First-principles data

Formula, Symmetry, System, experiment, Method, Result
As1 B1 Ca1, #12, -2.4% (001) biaxial strain, -, r²SCAN, computed energy gap 0.00 eV
27R-SiC, R3m, -, SiC (phase not stated): electron mass = 0.6 m_e (mean value), GGA-PBEsol, me* 0.39 m0